First-principles data

formula  space group  case  method  result
Mg5S2Te3  I-4m2  +5.4% shear strain between [110] and [001]  HSE06 hybrid DFT  calculated smallest direct gap 3.031 eV
LaCuO2 (lanthanum copper oxide)  P6_3/mmc  -  HISS  lowest optical phonon at the zone centre (negative if imaginary) 33.39 cm⁻¹
Mg2Sn2PAs3  C2  -  DFT (PBEsol)  bulk modulus 53 GPa
CaHOF  R3m  -0.8% biaxial strain in the (0001) plane  DD-r2SCANH  calculated smallest direct gap 9.749 eV